Crystal & Space group & Case & Functional & Elastic strain energy [meV/atom] & Shear stress component [GPa] \\
\hline
Ga2Al2NP3 & Pm & +4.5% shear strain between [010] and [001] & GFN1-xTB (tight binding) & 4.601 & 1.668 \\